DFT results

At the RPBE-D3//r2SCAN+rVV10 level, CO adsorbed on Si(111), with one Cl on each top Si atom (coverage 0.87 per nm², intact) (remark: not checked against measurements) shows an electronic adsorption energy ΔE_ads, exothermic negative of -0.10 eV. According to HSE06-D3//r2SCAN+rVV10, atomic H adsorbed on α-quartz SiO2(10-10) with 7.6 vicinal silanols per nm² (coverage 0.76 per nm²) (remark: the same calculation in r2SCAN+rVV10 missed its lab check) has an electronic adsorption energy ΔE_ads, exothermic negative of -0.03 eV and an adsorption energy relative to ½ H2 of 2.24 eV. At the r2SCAN+rVV10 level, O2 adsorbed at the bare (0001) face of α-Al2O3 (coverage 0.73 per nm², intact) (remark: not checked against measurements) shows an electronic adsorption energy ΔE_ads, exothermic negative of -0.32 eV. At the HSE06-D3//r2SCAN+rVV10 level, AlCl3 adsorbed on hydroxylated monoclinic HfO2(001) with 7.6 × 10¹⁴ bridging OH per cm² (coverage 0.95 per nm², intact) (remark: not checked against measurements; counts from the monomer, though the vapour can be largely dimers; at best metastable, as a reacted form is lower in r2SCAN+rVV10) shows an electronic adsorption energy ΔE_ads, exothermic negative of -3.00 eV.